| Compound | Space group | Case | Theory | Remark | Result |
|---|---|---|---|---|---|
| V-for-Mo substitution in 2% biaxially tensile-strained freestanding monolayer 2H-MoS2 | - | - | dielectric-dependent range-separated hybrid r2SCAN | a charge is only barely stable | stable charge state at midgap Fermi level -1 e; q_max (stable charge states) 1 e; q_min (stable charge states) -1 e |
| amorphous InGaO_x (In/Ga = 2/1) | - | Ga atom (bonded to 5 O; to 4 O without the defect; 3.11 Å from the defect) at an O vacancy (charge +2; the missing O was bonded to 1 In and 2 Ga; nearest metals Ga at 2.3 Å, Ga at 2.4 Å, In at 2.4 Å, Ga at 3.1 Å and Ga at 3.1 Å) | r2SCAN | such values missed their lab check; a learned potential made the glass; the structure isn't a minimum in HSE06; includes a lasting rearrangement of the glass | ⁷¹Ga quadrupolar coupling constant C_Q 12.3 MHz; quadrupolar asymmetry 0.69 |
| a free-standing (001) film of 6 cation layers cut from polar orthorhombic (Pca21) ZrO2 | - | polar axis c, with 2 NH3 taken up on each face per 27 Å² cell, faces named by its polarization as cut | HSE06 on r2SCAN+rVV10 geometries | not checked against measurements | parent bulk phase energy with the monoclinic (P21/c) bulk set to zero 62.7 meV per cation |
| gas-phase dissociative ionization e⁻ + Fe(chd)(CO)2 → Fe(chd)(CO)⁺ + CO + 2 e⁻ | - | chd: 1,3-cyclohexadiene | PBE0-D3(BJ)//ωB97X-D3(BJ) | not checked against measurements; a ground state's spin is unsure | Eth (thermochemical, 0 K) 7.24 eV |
| orthorhombic (Pca2_1) Hf0.5Zr0.5O2(111) ferroelectric capacitor with Ru(0001) electrodes at zero bias | - | 6 cation planes thick, ordered alloy, hcp Ru strained to fit the film, abrupt single-domain model, polarization counted from cubic fluorite, with 1/2 O removed for each outermost cation at its top interface, polarized toward the top interface, at the interface that the polarization points toward | r2SCAN+rVV10 | not checked against measurements | vertical distance between the outermost film cations and the electrode's surface plane 2.46 angstrom; rumpling of the electrode's first atomic plane 0.13 angstrom; Q_Bader/A of the electrode's nearer half -3.87 e/nm²; mean Bader charge on the outermost oxygen atoms of the film -1.28 e; maximum protrusion of film oxygen beyond the film's outermost cations 0.39 angstrom |
| defect complex of an oxygen vacancy and an added hydrogen atom near the a-SiO2/a-InGaZnO4 heterointerface | - | 5.6 Å into the amorphous SiO2 from interface 1 | HSE06 | one site in one model; the passivant doesn't stay bonded at the defect; an unsure charge correction; its depth differs with its charge; not checked against measurements | energy released on binding a free H atom, with the Fermi level at the valence-band maximum of amorphous InGaZnO4 5.39 eV; binding energy Eb referenced to an isolated H atom, positive for a bound state, for the Fermi level at the middle of the amorphous InGaZnO4 band gap 4.08 eV |
| dissociative attachment process e + SiHFClI → Cl⁻ + SiHFI in the gas phase | - | - | PBE0-D3(BJ)//ωB97X-D3(BJ) | not checked against measurements | Eth (thermochemical, 0 K) 1.11 eV |
| otherwise H-covered 3C-SiC(001)-2×1 | - | band of the Si-C stretch of CH bonded to C and Si (mixed with the motion of the slab's own bonds; 2 modes per cell) at the reacting site after the step C2H2(g) → C2H2* (at the two atoms of one dimer (bare Si and bare Si)), 1.5 nm² cell | r2SCAN+rVV10 | the product may have lower forms | average length of the bonds undergoing the stretching vibration 1.900 angstrom; longitudinal interatomic force constant (Cartesian IFC) of the bond 13.0 eV/Å² |
| Fe_i (intralayer) in free-standing monolayer 2H-MoTe2 | - | - | r2SCAN+rVV10 | such values missed their lab check | (+2/+1) double donor level above the valence band -0.55 eV; (+2/+1) double donor level below the conduction band 1.73 eV; defect level ε(+2/+1) with respect to the vacuum level -5.63 eV; (+1/0) donor level above the valence band 0.38 eV; (+1/0) donor level below the conduction band 0.80 eV; defect level ε(+1/0) with respect to the vacuum level -4.70 eV |
| Al3Zr4 | P6/mmm, hexagonal | 0.2 at.% excess Al | PBEsol + dilute-defect thermodynamics | the same calculation in r2SCAN missed its lab check on diffusion in compounds | Q_eff(V_Al, ⟂ c, 300 °C) = E_f + Em 3.90 eV; total effective activation energy Q for diffusion perpendicular to the c axis by the Zr antisite/vacancy defect pair at 300 °C, sum of formation and migration terms 6.79 eV; Q_eff for basal-plane diffusion via divacancies at 300 °C, E_f + Em 5.78 eV |
| gas-phase reaction GeH4 + H2O → GeH3(OH) + H2 | - | - | r2SCAN-D4//PBE0-D3(BJ) | not checked against measurements | ΔrH(298 K) -5.0 kJ mol⁻¹ |
| dissociative attachment process e + TaCl4Br → Cl⁻ + TaCl3Br in the gas phase | - | - | B2GP-PLYP-D3(BJ)//ωB97X-D3(BJ) | not checked against measurements | Eth (thermochemical, 0 K) 0.20 eV |
| amorphous 5:1:3 indium-gallium-zinc oxide | - | In atom (neighbours O at 2.09, 2.09, 2.10 and 2.14 Å; nearest metal In at 3.01 Å; 2.12 Å from the defect) at an O vacancy (charge +1; the missing O was bonded to 4 In; nearest metals In at 1.9 Å, In at 2.1 Å, In at 2.1 Å, In at 2.5 Å and Zn at 3.2 Å) | LAK on r2SCAN geometries | not checked against measurements; a learned potential made the glass; the structure isn't a minimum in HSE06; it may ionize in a larger cell; the isotropic part lacks core polarization; this form is never the stable one in HSE06 | Fermi contact term for ¹¹⁵In 517 MHz; principal value of A(¹¹⁵In) with the smallest magnitude 479 MHz; A_mid(¹¹⁵In) (hyperfine principal value of intermediate magnitude) 481 MHz; A_max(¹¹⁵In) (hyperfine principal value of largest magnitude) 590 MHz |
| tetragonal P42/nmc ZrO2 with Mg substituting 3.12% of the cation sites and charge-compensating vacancies on 1.56% of the O sites | - | clamped to the polar phase's (111) plane at 0% biaxial strain, in its own lowest orientation, one quasi-random Zr31MgO63 cell | PBEsol | not checked against measurements | mean high-frequency relative permittivity 5.49 |
| a free-standing (-101) film of 8 cation layers cut from monoclinic (P21/c) Hf0.5Zr0.5O2 | - | Hf and Zr in alternate planes, with 1 × (3 O replaced by 2 N) on each face per 35 Å² cell | HSE06 on r2SCAN+rVV10 geometries | this method missed its lab check; the k-mesh can miss a band edge | E_vac − E_VBM(bulk) averaged over both surfaces 7.67 eV |
| amorphous InGaZnO4 | - | In atom (with a share of the trapped electrons; neighbours O at 2.15, 2.29, 2.32 and 2.40 Å; nearest metal Zn at 2.73 Å; 2.06 Å from the defect) at an O vacancy (charge 0; the missing O was bonded to 2 In, 1 Ga and 1 Zn; nearest metals In at 2.1 Å, Zn at 2.2 Å, In at 2.3 Å, Ga at 2.4 Å and Zn at 3.3 Å) | r2SCAN | a learned potential made the glass | number of s electrons gained within the atom's sphere on introducing the defect 0.23 |